Computed values

Sr₃Ca₃As₄P₂ [No. 189] was studied in r2SCAN meta-GGA, where its heat of formation equals -1.28 eV/atom. CaS [No. 194] (+1% strain applied along the [112̄0] axis) was studied in HSE06 hybrid DFT, where its calculated smallest direct gap equals 3.946 eV. Experimentally, unstrained CaS (Fm-3m) has a smallest direct gap of 5.3 eV. infinite-layer SrCuO₂ [No. 123] was studied in r2SCAN meta-GGA, where its electron-phonon resistivity at 300 K equals 10.8 μΩ-cm. Within DFT (PBEsol), YSc₂InN₄ [No. 123] is found to have a lowest Γ-point phonon frequency excluding acoustic modes (imaginary reported as negative) of -49.87 cm-1. SrMg2AsP [P-3m1] (2 + 2 superlattice) was studied in PET-MAD-S 1.6 (machine-learned potential), where its G_Hill equals 41.57 GPa, its Young's modulus (Voigt–Reuss–Hill average) equals 97.80 GPa, its c11 equals 107.7 GPa, its c12 equals 25.45 GPa, its c13 equals 23.56 GPa and its c33 equals 93.64 GPa. MnFe₂Al₃ [No. 123] was studied in PBEsol+SOC, where its mean density of states in a window of roughly ±0.2 eV centred on EF equals 0.960 states/eV per atom, its largest atomic spin magnetic moment equals 2.131 μ_B and its max. abs. orbital moment on a single atom equals 0.042 μ_B. In₃Ga₃SSe₅ [No. 8] (+0.5% isotropic strain within the (001) plane) was studied in r²SCAN+D3(BJ), where its longest S–neighbour distance in the first coordination sphere equals 2.392 Å and its strain along the (001) plane normal equals -0.205 %. Within HSE06 hybrid DFT, V3Cr2W7 [Immm] is found to have a mean density of states in a window of roughly ±0.4 eV centred on EF of 0.401 states/eV per atom.